First-principles data

Q: What does revTPSS give for Ir3NiGeSi3 (Pm) (remark: doubtful: it includes the strain energy of another functional's geometry)?
A: The ΔHf is -0.61 eV per atom.

Q: What does rev-vdW-DF2 give for ordered Si₀.₃Ge₀.₇ (R3m)?
A: The ΔHf is 0.03 eV per atom.

Task: estimate the DFT-r2SCAN result for the indium gallium telluride InGaTe₃ (P6₃/mmc).
Answer: ΔHf -0.18 eV per atom

Task: estimate the DFT-PBEsol result for the lithium copper hafnium sulfide LiCuHf₄S₈ (F4̄3m).
Answer: ΔHf -1.48 eV per atom

Task: estimate the MACE-MPA-0 (machine-learned potential) result for Ge₂SiC (Cm).
Answer: ΔHf 0.35 eV per atom

Q: What does rev-vdW-DF2 give for ordered PbS₀.₅Se₀.₅ (P4/nmm)?
A: The ΔHf is -0.61 eV per atom.

Task: estimate the DFT (LDA) result for ordered TaW₀.₅Mo₀.₅Se₄ (P3m1) (remark: doubtful: it includes the strain energy of another functional's geometry).
Answer: ΔHf -0.73 eV per atom

Q: What does SevenNet-l3i5 (machine-learned potential) give for ordered CoPtGe₀.₅Si₁.₅ (Pm)?
A: The ΔHf is -0.55 eV per atom.

Task: estimate the WC result for NiAu4 (Im-3m) (remark: doubtful: it includes the strain energy of another functional's geometry).
Answer: ΔHf 0.34 eV per atom

Task: estimate the LAK result for BiPTa₂O₄Te₄ (Cm) (remark: doubtful: it includes the strain energy of another functional's geometry).
Answer: ΔHf -1.21 eV per atom

Q: What does MACE-MPA-0 (machine-learned potential) give for the barium tin ruthenium oxide Ba₂SnRuO₆ (C2/m)?
A: The ΔHf is -1.96 eV per atom.

Task: estimate the DFT-r2SCAN result for ordered In₀.₂₅Ga₀.₇₅S (P3m1) (remark: doubtful: it includes the strain energy of another functional's geometry).
Answer: ΔHf -0.73 eV per atom

Task: estimate the SCAN result for LiAuB₂C₂ (Imm2) (remark: doubtful: it includes the strain energy of another functional's geometry).
Answer: ΔHf 0.00 eV per atom

Q: What does DFT-PBE give for the tantalum niobium carbide TaNb₂C₃ (Immm)?
A: The ΔHf is -0.63 eV per atom.

Task: estimate the PET-OMat-S (machine-learned potential) result for CoRhAl2 (P4/mmm).
Answer: ΔHf -0.81 eV per atom

Q: What does PBE+D3(BJ) give for K₃Cl₂Br (P6̄m2)?
A: The ΔHf is -2.16 eV per atom.